Calculated properties

optB88-vdW//rev-vdW-DF2 predicts that Mo(CO)6 adsorbed on Mo(111) (remark: the same calculation in rev-vdW-DF2 missed its lab check) has an E_ad (negative = bound) of -4.12 eV and an energy of formation from Mo(s), CH₄(g), H₂O(g) and H₂(g) of 6.60 eV.
HSE06-D3//r2SCAN+rVV10 predicts that trimethylsiloxy-functionalized α-cristobalite SiO₂(101) (2.4 OSiMe3 and 2.4 OH per nm²) with adsorbed SiCl₂ (molecularly adsorbed at 0.61 per nm²) (remark: not checked against measurements; distant slab atoms move, so it may depend on the cell's size; one of several forms of this termination; at best metastable, as a reacted form is lower in r2SCAN+rVV10) has an energy of adsorption, negative when adsorption is favorable of -0.89 eV.
r2SCAN+rVV10 in VASP predicts that atomic N adsorbed on bare CoSi2(111), ending in a Si-Co-Si trilayer (θ = 0.91 nm⁻²) (remark: not checked against measurements; a bond of the surface opens) has an energy of adsorption, negative when adsorption is favorable of -5.39 eV and an adsorption energy relative to ½ N₂ of -0.61 eV.
HSE06-D3//r2SCAN+rVV10 gives AlMe2Cl adsorbed on chlorinated monoclinic HfO2(-111), with 2.3 terminal Cl and 6.9 bridging Cl per nm² (molecularly adsorbed at 0.76 per nm²) (remark: not checked against measurements; counts from the monomer, though the vapour can be largely dimers) an energy of adsorption, negative when adsorption is favorable of -0.94 eV.
RPBE//rev-vdW-DF2 gives IrF₆ adsorbed on Ir(111) with an Si precoverage of 7.8 nm⁻² (A = 1.03 nm²) (remark: the same calculation in rev-vdW-DF2 missed its lab check on clean surfaces; the surface itself rearranges; an adsorbed state may be short-lived; it may split as it lands) an E_ad (negative = bound) of -3.50 eV.
RPBE-D3//r2SCAN+rVV10 gives aniline adsorbed on bare AlN(10-10) (molecularly adsorbed at 1.08 per nm²) (remark: not checked against measurements) an energy of adsorption, negative when adsorption is favorable of -2.11 eV.
HSE06-D3//r2SCAN+rVV10 predicts that atomic O adsorbed on fluorinated α-Al2O3(0001), with 5.1 terminal F and 5.1 bridging F per nm² (coverage 0.73 per nm²) (remark: not checked against measurements; a bond of the surface opens) has an energy of adsorption, negative when adsorption is favorable of -1.12 eV and an adsorption energy relative to ½ O₂ of 1.59 eV.
r2SCAN+rVV10 gives SiMe2(NMe2)2 adsorbed on bare Rh(111) (molecularly adsorbed at 1.01 per nm²) (remark: this method missed its lab check) an energy of adsorption, negative when adsorption is favorable of -2.13 eV.
rev-vdW-DF2//r2SCAN+rVV10 gives AlMe3 adsorbed on GaAs(100)-(2×2), ending in As dimers with one H each (molecularly adsorbed at 0.78 per nm²) (remark: not checked against measurements; counts from the monomer, though the vapour can be largely dimers) an energy of adsorption, negative when adsorption is favorable of -0.76 eV.
HSE06-D3//r2SCAN+rVV10 predicts that adsorption system of HfI₄ on hydroxylated TiO₂(001) (anatase), 4.7 terminal OH nm^-2 (molecularly adsorbed at 0.78 per nm²) (remark: not checked against measurements; the real surface's reconstruction is left out) has an energy of adsorption, negative when adsorption is favorable of -1.88 eV.
RPBE-D3//r2SCAN+rVV10 predicts that H₂/Ge(100)-p(2×2), clean surface with buckled dimers (molecularly adsorbed at 0.78 per nm²) (remark: the same calculation in r2SCAN+rVV10 missed its lab check) has an energy of adsorption, negative when adsorption is favorable of -0.06 eV.
rev-vdW-DF2 predicts that cyclic CH₂CH₂CH₂CH₂CH₂ adsorbed on the Ru(101̄1) surface (remark: this method missed its lab check) has an E_ad (negative = bound) of -0.67 eV and a reaction energy of formation from gaseous CH₄ and gaseous H₂ of 2.79 eV.
RPBE-D3//r2SCAN+rVV10 gives Ta(NMe2)5 adsorbed on a free sheet of graphene (coverage 0.77 per nm², intact) (remark: not checked against measurements) an energy of adsorption, negative when adsorption is favorable of -0.72 eV.
r2SCAN+rVV10//rev-vdW-DF2 gives CHCCHO adsorbed on Cu(111) (remark: the same calculation in rev-vdW-DF2 missed its lab check) an E_ad (negative = bound) of -2.31 eV and a formation energy w.r.t. CH₄(g) + H₂O(g) + H₂(g) of 5.34 eV.
optB88-vdW//rev-vdW-DF2 predicts that Ru(chd)(CO)3 adsorbed on Ru/Si-terminated CsCl-type RuSi(110) (chd: 1,3-cyclohexadiene) (remark: the same calculation in rev-vdW-DF2 missed its lab check) has an E_ad (negative = bound) of -0.72 eV and an energy of formation from Ru(s), CH₄(g), H₂O(g) and H₂(g) of 10.97 eV.
RPBE-D3//r2SCAN+rVV10 predicts that B2H6 adsorbed on Si(111), with one H on each top Si atom (coverage 0.87 per nm², intact) (remark: not checked against measurements) has an energy of adsorption, negative when adsorption is favorable of -0.18 eV.
r2SCAN+rVV10 gives GaN(101̄0) with one OH on each top Ga and one H on each top N, with adsorbed AlCl₃ (molecularly adsorbed at 1.01 per nm²) (remark: not checked against measurements; counts from the monomer, though the vapour can be largely dimers; at best metastable, as a reacted form is lower in r2SCAN+rVV10) an energy of adsorption, negative when adsorption is favorable of -2.43 eV.
RPBE//rev-vdW-DF2 gives atomic Br adsorbed on Hf/N-terminated HfN(100) (remark: the same calculation in rev-vdW-DF2 missed its lab check; the program warned about an electronic state) an E_ad (negative = bound) of -3.93 eV and a reaction energy of formation from gaseous HBr and gaseous H₂ of -2.34 eV.
RPBE-D3//r2SCAN+rVV10 predicts that H2O adsorbed on amorphous InGaZnO4 with 6.9 OH per nm² (coverage 0.86 per nm², intact) (remark: not checked against measurements; one small patch, and a learned potential made the glass; the surface is metastable, as it has a lower form) has an energy of adsorption, negative when adsorption is favorable of -0.73 eV.
r2SCAN+rVV10 predicts that TiCl₄ adsorbed on the bare (110) facet of Nb (molecularly adsorbed at 0.81 per nm²) (remark: this method missed its lab check) has an energy of adsorption, negative when adsorption is favorable of -5.00 eV.
RPBE-D3//r2SCAN+rVV10 gives CO on OH-terminated hexagonal La₂O₃(0001) with 10.0 OH per square nanometre (molecularly adsorbed at 0.83 per nm²) (remark: not checked against measurements; one of several forms of this termination; the surface is metastable, as it has a lower form) an energy of adsorption, negative when adsorption is favorable of -0.18 eV.
RPBE-D3//r2SCAN+rVV10 predicts that SiF₂ on H-terminated Si₀.₅Ge₀.₅(100)-(2×1), with one H per dimer atom (molecularly adsorbed at 0.82 per nm²) (remark: not checked against measurements; one random arrangement of the alloy; at best metastable, as a reacted form is lower in r2SCAN+rVV10) has an energy of adsorption, negative when adsorption is favorable of -0.31 eV.
r2SCAN+rVV10 gives SiH(NMe2)3 adsorbed on fluorinated monoclinic ZrO2(-111), with 18.0 F per nm² (coverage 0.75 per nm², intact) (remark: not checked against measurements; the surface is metastable, as it has a lower form) an energy of adsorption, negative when adsorption is favorable of -0.93 eV.
RPBE-D3//r2SCAN+rVV10 predicts that BF3 adsorbed on bare Cu2O(111) (coverage 0.81 per nm², intact) (remark: not checked against measurements) has an energy of adsorption, negative when adsorption is favorable of -0.92 eV.